Computed values

At the DFT-r2SCAN level, Sr<sub>2</sub>TiNbO<sub>6</sub> (P4/mmm) (+1.6% (100) biaxial strain, out-of-plane dimension fixed) shows a calculated band-gap energy of 0.00 eV.
According to DFT-PBEsol, MgCdHF3 (Cmcm) (+1.5% biaxial strain in the (001) plane) (remark: doubtful) has a direction-averaged hole mass m<sub>h</sub> (harmonic mean) of 2.279 m_e.